{"compound": "zircon (ZrSiO4)", "system": "O monovacancy, charge -1, spin 1/2, about Cs symmetry, nucleus: O with 1 Si at 1.63 Å and 2 Zr at 2.14 to 2.26 Å, 3.98 Å from the atom with the most spin, mean of 2 alike", "method": "DD-PBE0 on HSE06 geometries", "isotropic part of the ¹⁷O hyperfine tensor [MHz]": -5.54, "oxygen-17 anisotropic hyperfine constant b, defined by A∥ = a + 2b [MHz]": -0.70, "Voronoi spin population of the atom [electrons]": 0.011}
{"compound": "amorphous SiO2 surface with an OH density of 4.1 nm⁻²", "system": "reaction O-H* + Mo(PhEt)2 → O-Mo(PhEt)(PhEt·H)* (Mo(PhEt)2 = bis(ethylbenzene)molybdenum) at a full inhibitor layer of butylphosphonic acid (bound by BuPO3H2 + OH* → PC4H10O3* + H2O; 3.4 per nm²), less one molecule per cell,, cell footprint 1.45 nm²", "method": "r2SCAN+rVV10", "remark": "a spectator ligand has slipped on or left its metal; an unconfirmed saddle; one patch of a glass that a learned potential made; the slab has a lower form", "Bader net atomic charge of the reacting O at the saddle point [e]": -1.50, "Bader net atomic charge of the reacting H at the saddle point [e]": 0.49, "Bader net atomic charge of the reacting Mo at the saddle point [e]": 1.46, "Bader net atomic charge of the reacting C at the saddle point [e]": -0.17}
{"compound": "gaseous TiOI⁻", "system": "triplet, anion of: iodooxotitanium", "method": "ωB97X-D3(BJ)", "harmonic wave number ν̃ of vibration 1 of 3 in order of increasing energy [cm-1]": 112, "harmonic wave number ν̃ of vibration 2 of 3 in order of increasing energy [cm-1]": 221, "harmonic wave number ν̃ of vibration 3 of 3 in order of increasing energy [cm-1]": 983}
{"compound": "H-covered Si(111)", "system": "reaction BCl3(g) + H* → BCl2* + HCl(g) (exchange with a surface group; the two bonds swap partners) at a surface Si atom, 1.15 nm² cell", "method": "transition-state theory on HSE06-D3(BJ)//r2SCAN+rVV10", "remark": "not checked against measurements", "log10 of the reaction rate per free site (s⁻¹) from the gas phase at 1 Torr and 400 °C": -7.3, "log10 of the reaction rate per free site (s⁻¹) from the gas phase at 1 Torr and 600 °C": -5.0, "log10 of the reaction rate per free site (s⁻¹) from the gas phase at 1 Torr and 800 °C": -3.6, "log10 of the reaction rate per free site (s⁻¹) from the gas phase at 1 Torr and 1000 °C": -2.6, "decadic logarithm of the unimolecular rate constant (s⁻¹) for reaction of the adsorbed complex at 400 °C": 0.9, "decadic logarithm of the unimolecular rate constant (s⁻¹) for reaction of the adsorbed complex at 600 °C": 3.5}
{"compound": "SiCl4 adsorbed on the clean Nb(110) surface", "system": "molecular adsorption, coverage 0.81 nm⁻²", "method": "r2SCAN+rVV10", "remark": "at best metastable, as a reacted form is lower in r2SCAN+rVV10", "E_def,surf [eV]": 0.09, "adsorbate deformation energy [eV]": 0.02, "ΔE_int of the deformed adsorbate and slab [eV]": -0.67, "nonlocal dispersion contribution to the adsorption energy [eV]": -0.46, "change in zero-point energy upon adsorption [eV]": 0.00, "highest normal-mode wavenumber of the adsorbate in the harmonic approximation [cm-1]": 601}
{"compound": "vacuum-separated Hf0.5Zr0.5O2 (010) slab containing 6 cation planes and constructed from the non-centrosymmetric orthorhombic structure (space group Pca2_1)", "system": "c-axis polarization, plane-by-plane Hf/Zr alternation, top and bottom each with 1 NH in place of O per 27 Å² cell", "method": "HSE06 on r2SCAN+rVV10 geometries", "remark": "not checked against measurements; sensitive to the arrangement of H; the k-mesh can miss a band edge", "ionization energy of the surface with the higher vacuum level [eV]": 6.29, "ionization energy of the surface with the lower vacuum level [eV]": 6.26, "higher-vacuum-level-side electron affinity [eV]": 2.36, "electron affinity relative to the lower of the film's two vacuum levels [eV]": 2.32, "calculated energy band gap (counting any surface states) [eV]": 3.94}
{"compound": "bare (110) face of tungsten", "system": "tris(dimethylamino)silane adsorbed on a full inhibitor layer of butanethiol (bound by BuSH → C4H9* + S* + ½ H2; 2.7 per nm²), less one molecule per cell,, cell footprint 1.48 nm²", "method": "transition-state theory on optB88-vdW//r2SCAN+rVV10", "remark": "not checked against measurements; with estimated vibrations", "Arrhenius parameter E_a of molecular desorption at 250 °C [eV]": 0.98, "log10 of the rate coefficient for molecular desorption in s⁻¹ at 150 °C": 6.6, "log10 of the rate coefficient for molecular desorption in s⁻¹ at 250 °C": 8.9, "log10 of the rate coefficient for molecular desorption in s⁻¹ at 350 °C": 10.4}
{"compound": "4H-SiC", "space_group": "P63mc", "system": "Ti on Si's site, 4H polytype, charge -1, spin 1/2, on the quasi-cubic site of Si, about C1 symmetry, nucleus: Si with 4 C at 1.83 to 1.90 Å, 3.08 Å from the atom with the most spin, mean of 2 alike", "method": "hybrid DFT (HSE06)", "remark": "not fully relaxed; sensitive to the k-mesh", "Voronoi spin population of the atom [electrons]": 0.008, "s-orbital spin population in the atom's PAW sphere [electrons]": 0.003, "N_p↑ − N_p↓ in the atom's PAW sphere [electrons]": 0.003}